Computed values

With r2SCAN-D4//ωB97X-D3(BJ), we obtain for the gas-phase dissociative electron attachment e⁻ + LuCl → Lu + Cl⁻ (remark: not checked against measurements; includes a large, rough spin-orbit shift; an atom's spin-orbit lowering may be too small) a thermochemical threshold Eth(0 K) of 1.91 eV. Calculations on the gas-phase dissociative electron attachment e⁻ + GaMe2(NHMe) → GaMe(NHMe)⁻ + CH3 with PBE0-D3(BJ)//ωB97X-D3(BJ) (remark: not checked against measurements) yield a thermochemical threshold Eth(0 K) of 2.06 eV. Calculations on ion-pair production in the gas phase (e + SiFI₂ → SiFI⁺ + I⁻ + e) with B2GP-PLYP-D3(BJ)//ωB97X-D3(BJ) (remark: not checked against measurements) yield a thermochemical threshold Eth(0 K) of 7.88 eV. With r2SCAN-D4//ωB97X-D3(BJ), we obtain for the PFBr + Br⁻ channel of DEA to gaseous PFBr₂ (remark: not checked against measurements) a thermochemical threshold Eth(0 K) of -0.53 eV. Calculations on the gas-phase dissociative electron attachment e⁻ + GeF3 → GeF2⁻ + F with ωB97M-V//ωB97X-D3(BJ) (remark: not checked against measurements) yield a thermochemical threshold Eth(0 K) of 2.06 eV. Calculations on SbCl⁺ formation from gas-phase SbOCl (e⁻ + SbOCl → SbCl⁺ + O + 2e⁻) with r2SCAN-D4//ωB97X-D3(BJ) (remark: not checked against measurements) yield a thermochemical threshold Eth(0 K) of 12.99 eV. With PBE0-D3(BJ)//ωB97X-D3(BJ), we obtain for the gas-phase ion-pair formation e⁻ + ZrF4(NCMe) → ZrF3(NCMe)⁺ + F⁻ + e⁻ (NCMe: acetonitrile) (remark: not checked against measurements) a thermochemical threshold Eth(0 K) of 8.88 eV. Calculations on the gas-phase dissociative ionization e⁻ + Ru(allyl)(CO) → Ru(CO) + allyl⁺ + 2 e⁻ with B2GP-PLYP-D3(BJ)//ωB97X-D3(BJ) (remark: not checked against measurements) yield a thermochemical threshold Eth(0 K) of 10.99 eV. With r2SCAN-D4//ωB97X-D3(BJ), we obtain for the gas-phase dissociative electron attachment e⁻ + MoF6 → MoF5 + F⁻ (remark: not checked against measurements) a thermochemical threshold Eth(0 K) of 0.88 eV. With r2SCAN-D4//ωB97X-D3(BJ), we obtain for dissociative electron attachment to gas-phase YOF yielding YO⁻ + F (remark: not checked against measurements) a thermochemical threshold Eth(0 K) of 4.88 eV. With B2GP-PLYP-D3(BJ)//ωB97X-D3(BJ), we obtain for the gas-phase dissociative electron attachment e⁻ + GaMe(NMe2) → GaMe + NMe2⁻ (remark: not checked against measurements) a thermochemical threshold Eth(0 K) of 1.17 eV. With CCSD(T)//ωB97X-D3(BJ), we obtain for the gas-phase ion-pair formation e⁻ + n-C5H12 → CH3CH2CHCH2CH3⁺ + H⁻ + e⁻ (parent molecule: pentane) (remark: not checked against measurements) a thermochemical threshold Eth(0 K) of 10.61 eV. With B2GP-PLYP-D3(BJ)//ωB97X-D3(BJ), we obtain for the gas-phase dissociative electron attachment e⁻ + EtCOMe → CH3CO + C2H5⁻ (parent molecule: 2-butanone) (remark: not checked against measurements) a thermochemical threshold Eth(0 K) of 3.75 eV. Calculations on dissociative electron attachment to gas-phase WO₂(NH₂)₂ yielding WO(NH₂)₂⁻ + O with ωB97M-V//ωB97X-D3(BJ) (remark: not checked against measurements) yield a thermochemical threshold Eth(0 K) of 6.51 eV. With B2GP-PLYP-D3(BJ)//ωB97X-D3(BJ), we obtain for the electron-induced ion-pair dissociation of gaseous Ta(SH)₃ into SH⁻ and rearranged Ta(SH)₂⁺ (remark: not checked against measurements; a ground state's spin is unsure; the neutral has a lower form) a thermochemical threshold Eth(0 K) of 7.67 eV. With B2GP-PLYP-D3(BJ)//ωB97X-D3(BJ), we obtain for the gas-phase dissociative electron attachment e⁻ + PtOBr → PtO + Br⁻ (remark: not checked against measurements; a ground state's spin is unsure) a thermochemical threshold Eth(0 K) of -0.63 eV. Calculations on the gas-phase dissociative ionization e⁻ + ZrCpCl → ZrCl + Cp⁺ + 2 e⁻ with B2GP-PLYP-D3(BJ)//ωB97X-D3(BJ) (remark: not checked against measurements; a ground state's spin is unsure) yield a thermochemical threshold Eth(0 K) of 13.40 eV. With CCSD(T)//ωB97X-D3(BJ), we obtain for the gas-phase ion-pair formation e⁻ + GeH2Me → GeHMe⁺ + H⁻ + e⁻ (remark: not checked against measurements) a thermochemical threshold Eth(0 K) of 10.12 eV. Calculations on the gas-phase ion-pair formation e⁻ + Si(CF3)F2 → Si(CF3)F⁺ + F⁻ + e⁻ with r2SCAN-D4//ωB97X-D3(BJ) (remark: not checked against measurements) yield a thermochemical threshold Eth(0 K) of 11.45 eV. With r2SCAN-D4//ωB97X-D3(BJ), we obtain for the gas-phase ion-pair formation e⁻ + Sc(SiMe3)Cl2 → Sc(SiMe3)Cl⁺ (rearranged) + Cl⁻ + e⁻ (remark: not checked against measurements) a thermochemical threshold Eth(0 K) of 7.40 eV. With PBE0-D3(BJ)//ωB97X-D3(BJ), we obtain for electron-attachment-induced H₂O loss from gas-phase SiH₂(OH₂) giving SiH₂⁻ (remark: not checked against measurements) a thermochemical threshold Eth(0 K) of -0.60 eV. With B2GP-PLYP-D3(BJ)//ωB97X-D3(BJ), we obtain for the gas-phase dissociative electron attachment e⁻ + HfHF → HfH⁻ + F (remark: not checked against measurements) a thermochemical threshold Eth(0 K) of 6.53 eV. Calculations on the TiCl₃⁺ + OAc + 2e⁻ channel in electron ionization of gas-phase TiCl₃(OAc) with r2SCAN-D4//ωB97X-D3(BJ) (remark: not checked against measurements) yield a thermochemical threshold Eth(0 K) of 12.72 eV. With B2GP-PLYP-D3(BJ)//ωB97X-D3(BJ), we obtain for the gas-phase dissociative ionization e⁻ + CoClBr → CoBr⁺ + Cl + 2 e⁻ (remark: not checked against measurements) a thermochemical threshold Eth(0 K) of 12.69 eV. Calculations on the gas-phase dissociative electron attachment e⁻ + EtCOOH → C2H5 + HOCO⁻ (parent molecule: propionic acid) with r2SCAN-D4//ωB97X-D3(BJ) (remark: not checked against measurements) yield a thermochemical threshold Eth(0 K) of 2.42 eV. Calculations on the gas-phase dissociative ionization e⁻ + SiCpMe → SiCp + CH3⁺ + 2 e⁻ with CCSD(T)//ωB97X-D3(BJ) (remark: not checked against measurements) yield a thermochemical threshold Eth(0 K) of 12.76 eV. With r2SCAN-D4//ωB97X-D3(BJ), we obtain for dissociative ionization of gaseous RhF₂(NH₂) into RhF(NH₂) + F⁺ + 2 e⁻ by electron impact (remark: not checked against measurements; a ground state's spin is unsure) a thermochemical threshold Eth(0 K) of 21.37 eV. With r2SCAN-D4//ωB97X-D3(BJ), we obtain for the gas-phase ion-pair formation e⁻ + Sn(OMe)3 → Sn(OMe)2⁻ + OCH3⁺ (rearranged) + e⁻ (remark: not checked against measurements) a thermochemical threshold Eth(0 K) of 7.91 eV. Calculations on ion-pair production in the gas phase (e + GeFI → GeI⁺ + F⁻ + e) with PBE0-D3(BJ)//ωB97X-D3(BJ) (remark: not checked against measurements) yield a thermochemical threshold Eth(0 K) of 9.17 eV. Calculations on the gas-phase dissociative electron attachment e⁻ + MoCl(PMe3)2 → MoCl(PMe3)⁻ + PMe3 with ωB97M-V//ωB97X-D3(BJ) (remark: not checked against measurements) yield a thermochemical threshold Eth(0 K) of 0.45 eV. Calculations on RuBr₂⁺ formation from gas-phase RuClBr₂ (e⁻ + RuClBr₂ → RuBr₂⁺ + Cl + 2e⁻) with CCSD(T)//ωB97X-D3(BJ) (remark: not checked against measurements; a ground state's spin is unsure) yield a thermochemical threshold Eth(0 K) of 11.81 eV. With r2SCAN-D4//ωB97X-D3(BJ), we obtain for the gas-phase dissociative ionization e⁻ + (SiF3)2O → SiF3OSiF2 + F⁺ + 2 e⁻ (parent molecule: hexafluorodisiloxane) (remark: not checked against measurements) a thermochemical threshold Eth(0 K) of 24.38 eV.